Simulation summary

HSE predicts that the (112̄0) surface of Mg₂Zn₃S₄Te in R3m (3.9 Å thick) has a surface energy of 0.24 J/m^2.

GGA-PBEsol predicts that the (010) surface of CaBiO₂Cl in P2₁/m (6.1 Å thick) has an electron affinity of 2.22 eV.

r²SCAN gives Co₆Ga₅Ge in Cmmm a magnetization M of 0.27 Bohr magnetons per atom.

GGA-PBEsol predicts that the (001) surface of Hf₂Co₃Si₄ in P2₁/c (9.6 Å thick) has a surface energy of 2.53 J/m^2.